With optB88-vdW//r²SCAN+rVV10, we obtain for aniline adsorbed on bare tetragonal W2N(001), of the β-Mo2N type (1.46 nm² cell) (remark: not checked against measurements; its electronic state is in doubt; the slab has a lower form) an energy change on adsorption of the intact molecule (negative if bound) of -2.98 eV. With optB88-vdW//r²SCAN+rVV10, we obtain for H2 adsorbed on a full inhibitor layer of HCOOH (bound by HCOOH → CHO2* + ½ H2; 7.6 per nm²) on bare (0001) face of ruthenium (1.57 nm² cell) (remark: r2SCAN+rVV10 missed its lab check on layers' densities and losses) an energy change on adsorption of the intact molecule (negative if bound) of -0.18 eV. With optB88-vdW//r²SCAN+rVV10, we obtain for tricarbonyl(trimethylenemethane)ruthenium adsorbed on a full inhibitor layer of trimethoxy(propyl)silane (bound by Si(nPr)(OMe)3 → SiC5H13O2* + CH2O* + ½ H2; 2.0 per nm²) on bare (110) face of molybdenum (1.54 nm² cell) (remark: not checked against measurements) an energy change on adsorption of the intact molecule (negative if bound) of -0.84 eV. Calculations on MoO2Cl2 adsorbed on a full inhibitor layer of trimethoxy(propyl)silane (bound by Si(nPr)(OMe)3 + H* → SiC5H13O2* + CH4O; 2.3 per nm²), less one molecule per cell, on m-ZrO$_2$(-111) hydroxylated with 4.5 bridging OH nm⁻² (1.33 nm² cell) with r²SCAN+rVV10 (remark: not checked against measurements) yield an energy change on adsorption of the intact molecule (negative if bound) of -2.51 eV. Calculations on H2 adsorbed on a full inhibitor layer of acetylacetone (enol) (bound by Hacac + OH* → C5H7O2* + H2O; 3.1 per nm²) on amorphous Ta$_2$O$_5$ with 4.7 OH/nm² (1.27 nm² cell) with r²SCAN+rVV10 (remark: this method missed its lab check on layers' densities and losses; one patch of a glass that a learned potential made; the slab has a lower form) yield an energy change on adsorption of the intact molecule (negative if bound) of -0.10 eV. With ωB97M-V//r²SCAN+rVV10, we obtain for H2O adsorbed on a full inhibitor layer of (dimethylamino)trimethylsilane (bound by SiMe3(NMe2) + H* → SiC3H9* + C2H7N; 2.8 per nm²) on amorphous SiO$_2$ with 4.1 OH/nm² (1.45 nm² cell) (remark: r2SCAN+rVV10 missed its lab check on layers' densities and losses; one patch of a glass that a learned potential made; the slab has a lower form) an energy change on adsorption of the intact molecule (negative if bound) of -0.54 eV. Calculations on (1-ethyl-1,4-cyclohexadiene)(ethylbenzene)ruthenium adsorbed on a full inhibitor layer of ethanol (bound by EtOH → C2H5O* + ½ H2; 6.7 per nm²) on clean TiN(100) surface (1.78 nm² cell) with rev-vdW-DF2//r²SCAN+rVV10 (remark: not checked against measurements; its electronic state is in doubt) yield an energy change on adsorption of the intact molecule (negative if bound) of -0.53 eV. Calculations on tetrakis(tert-butoxo)hafnium adsorbed on a full inhibitor layer of butanethiol (bound by BuSH → C4H9S* + ½ H2; 6.1 per nm²) on bare Cu(111) (1.48 nm² cell) with optB88-vdW//r²SCAN+rVV10 (remark: not checked against measurements) yield an energy change on adsorption of the intact molecule (negative if bound) of -0.90 eV. Calculations on HfCl4 adsorbed on a full inhibitor layer of 1,2-ethanedithiol (bound by ethanedithiol + NH2* → C2H5S2* + NH3; 3.4 per nm²) on NH$_2$/NH-terminated amorphous Si$_3$N$_4$ (4.3 NH$_2$/nm², 4.3 NH/nm²) (1.16 nm² cell) with rev-vdW-DF2//r²SCAN+rVV10 (remark: not checked against measurements; one patch of a glass that a learned potential made; the reference layer relaxed to a lower form; the slab has a lower form) yield an energy change on adsorption of the intact molecule (negative if bound) of -1.08 eV. Calculations on bis(ethylcyclopentadienyl)ruthenium adsorbed on a full inhibitor layer of butylphosphonic acid (bound by BuPO3H2 + OH* → PC4H10O3* + H2O; 1.4 per nm²), less one molecule per cell, on amorphous WO$_3$, OH coverage 4.1 nm⁻² (native WOx model) (1.46 nm² cell) with rev-vdW-DF2//r²SCAN+rVV10 (remark: not checked against measurements; one patch of a glass that a learned potential made) yield an energy change on adsorption of the intact molecule (negative if bound) of -1.19 eV. Calculations on MoO2Cl2 adsorbed on a full inhibitor layer of pyridine (bound by pyridine → C5H4N* + ½ H2; 4.7 per nm²), less one molecule per cell, on bare (110) face of tungsten (1.48 nm² cell) with rev-vdW-DF2//r²SCAN+rVV10 (remark: not checked against measurements; it binds more strongly between the inhibitors; the adsorbed precursor has a lower state, perhaps behind a barrier; the inhibitors move aside, over an unknown barrier) yield an energy change on adsorption of the intact molecule (negative if bound) of -2.27 eV. Calculations on dicarbonyl(methylcyclopentadienyl)(nitrosyl)molybdenum adsorbed on a full inhibitor layer of acetylacetone (enol) (bound by Hacac + OH* → C5H7O2* + H2O; 3.6 per nm²), less one molecule per cell, on amorphous Al$_2$O$_3$ with 7.2 OH/nm² (1.11 nm² cell) with HSE06-D3(BJ)//r²SCAN+rVV10 (remark: not checked against measurements; one patch of a glass that a learned potential made; the slab has a lower form) yield an energy change on adsorption of the intact molecule (negative if bound) of -0.67 eV. With HSE06-D3(BJ)//r²SCAN+rVV10, we obtain for tetrakis(dimethylamido)hafnium adsorbed on a full inhibitor layer of iodoethane (bound by EtI → C2H5* + I*; 1.7 per nm²), less one molecule per cell, on amorphous HfO$_2$ with 6.7 OH/nm² (1.19 nm² cell) (remark: not checked against measurements; includes a rearrangement of the surface; one patch of a glass that a learned potential made) an energy change on adsorption of the intact molecule (negative if bound) of -1.73 eV.